DFT results

4H-silicon carbide [P6_3mc, no. 186], Zn_i defect, 4H polytype, neutral by HSE06 hybrid DFT (remark: from a small supercell, whose images affect the defect strongly) → distance from Zn to C (the nearest C) 1.85 Å, stretching force constant between Zn and C (the nearest C) 16.8 eV/Å², distance from Zn to C (the 2nd nearest C) 2.07 Å, stretching force constant between Zn and C (the 2nd nearest C) 5.7 eV/Å², distance from Zn to C (the 3rd to 4th nearest C) 2.09 Å, stretching force constant between Zn and C (the 3rd to 4th nearest C) 4.7 eV/Å²